{"formula": "Co₂RuSn", "sg": "Fm3̄m", "xc": "the study of a magnetic slab (r²SCAN)", "increase in the most magnetic element's local moment at the surface [μ_B]": 0.10}